DFT results

At the r2SCAN+rVV10 level, C14H15N3OS (space group P21) shows a 2p orbital population per N atom (occupied states) of 3.4, a DOS-weighted average of E − E_VBM over occupied N 2p states of -4.60 eV, a 3p orbital population per S atom (occupied states) of 3.7 and a DOS-weighted average of E − E_VBM over occupied S 3p states of -3.56 eV.
According to DFT (r2SCAN), Ni7Pt (space group Fm-3m, No. 225) has a 3d orbital population per Ni atom (occupied states) of 8.8, an occupied Ni 3d band centre relative to EF of -2.24 eV, a 5d orbital population per Pt atom (occupied states) of 9.0 and an occupied Pt 5d band centre relative to EF of -4.37 eV.
According to r2SCAN+U, Cu3Zn3Te2O12 (space group I213) has a 3d orbital population per Cu atom (occupied states) of 9.2, a DOS-weighted average of E − E_VBM over occupied Cu 3d states of -3.29 eV, a 3d orbital population per Zn atom (occupied states) of 9.9, a DOS-weighted average of E − E_VBM over occupied Zn 3d states of -4.52 eV, a 5s orbital population per Te atom (occupied states) of 0.7 and a DOS-weighted average of E − E_VBM over occupied Te 5s states of -10.13 eV.
According to r2SCAN+rVV10, Y4PtTeSe2 (space group P2/m, No. 10) has a 5p orbital population per Te atom (occupied states) of 4.5, an occupied Te 5p band centre relative to EF of -4.25 eV, a 4p orbital population per Se atom (occupied states) of 4.7 and an occupied Se 4p band centre relative to EF of -4.58 eV.
At the DFT (r2SCAN) level, Hf2RhGe2 (space group C2/m, No. 12) shows a 4p orbital population per Ge atom (occupied states) of 3.0 and an occupied Ge 4p band centre relative to EF of -3.93 eV.
According to DFT (r2SCAN), La3CO2 (space group Fddd, No. 70) has a 5d orbital population per La atom (occupied states) of 1.6, an occupied La 5d band centre relative to EF of -2.76 eV, a 4f orbital population per La atom (occupied states) of 0.2, an occupied La 4f band centre relative to EF of -2.64 eV, a 2p orbital population per C atom (occupied states) of 3.1 and an occupied C 2p band centre relative to EF of -1.48 eV.
According to r2SCAN+rVV10, K4Y3NpS8 (space group R-3m, No. 166) has a 3p orbital population per K atom (occupied states) of 6.0, a DOS-weighted average of E − E_VBM over occupied K 3p states of -14.38 eV, a 4d orbital population per Y atom (occupied states) of 1.7, a 6d orbital population per Np atom (occupied states) of 2.0, a 5f orbital population per Np atom (occupied states) of 4.2 and a DOS-weighted average of E − E_VBM over occupied Np 5f states of -0.44 eV.
At the DFT (r2SCAN) level, CaCuAsO4 (space group Imma) shows a 3d orbital population per Cu atom (occupied states) of 9.7, a DOS-weighted average of E − E_VBM over occupied Cu 3d states of -1.42 eV, a 4s orbital population per As atom (occupied states) of 0.5, a DOS-weighted average of E − E_VBM over occupied As 4s states of -10.35 eV, a 4p orbital population per As atom (occupied states) of 1.2 and a DOS-weighted average of E − E_VBM over occupied As 4p states of -6.55 eV.
According to DFT (r2SCAN), Y3NiAl3Si2 (space group P-62m, No. 189) has a 3p orbital population per Si atom (occupied states) of 3.0 and an occupied Si 3p band centre relative to EF of -2.99 eV.
According to DFT (r2SCAN), ordered Mg0.5Zn1.5Cu (space group Cmcm, No. 63) has a 3d orbital population per Cu atom (occupied states) of 9.8, an occupied Cu 3d band centre relative to EF of -3.54 eV, a 3d orbital population per Zn atom (occupied states) of 10 and an occupied Zn 3d band centre relative to EF of -7.59 eV.
According to DFT (r2SCAN), Sc2Fe3Ru (space group P63/mmc, No. 194) has a 3d orbital population per Sc atom (occupied states) of 1.9, an occupied Sc 3d band centre relative to EF of -1.66 eV, a 3d orbital population per Fe atom (occupied states) of 6.7, an occupied Fe 3d band centre relative to EF of -2.40 eV, a 4d orbital population per Ru atom (occupied states) of 7.5 and an occupied Ru 4d band centre relative to EF of -2.37 eV.
According to DFT (r2SCAN), Hf3Fe5P4 (space group Pm, No. 6) has a 5d orbital population per Hf atom (occupied states) of 3.4, an occupied Hf 5d band centre relative to EF of -3.45 eV, a 3d orbital population per Fe atom (occupied states) of 6.9, an occupied Fe 3d band centre relative to EF of -2.53 eV, a 3p orbital population per P atom (occupied states) of 3.8 and an occupied P 3p band centre relative to EF of -5.33 eV.